Task: estimate the BLYP+SOC result for the (0 0 1) manganese disilicide surface in I4/mmm, #139 (14.6 Å film) (remark: doubtful: it includes the strain energy of another functional's geometry).
Answer: surface energy 0.86 J/m^2

Task: estimate the HSE06 hybrid DFT result for neutral V_F in F2O9Pb2Ti4 in C2/m, #12 (34-atom cell, from the pure elements) (remark: doubtful: it includes the strain energy of another functional's geometry).
Answer: defect formation energy 5.26 eV

Q: What does DFT (PBEsol) give for a neutral Ge vacancy in HfCuGeSi in P4/nmm (32-atom cell, from the pure elements)?
A: The defect formation energy is 1.72 eV.

Q: What does MS1 give for neutral Al_i in AgAl5 in P3m1, #156 (48-atom cell, Al-rich) (remark: doubtful: it includes the strain energy of another functional's geometry)?
A: The defect formation energy is 2.28 eV.

Q: What does AM05 give for AsIn4Sb3 in P-1, #2?
A: The mean density of states in a window of roughly ±0.4 eV centred on EF is 0.553 states/eV per atom.

Task: estimate the DFT (PBEsol) result for the (100) surface of Pb3Sn2Se2Te3 in C2/m (12.7 Å film).
Answer: E_vac − E_VBM 4.28 eV

Q: What does HSE06 hybrid DFT give for the (1 1 0) IS2SbSr surface in P21/m, #11 (16.8 Å film)?
A: The E_vac − E_VBM is 6.39 eV.

Task: estimate the MS2 result for the (0 1 0) CdMgS2 surface in Pmmn, #59 (10.6 Å film).
Answer: electron affinity (EA) 3.69 eV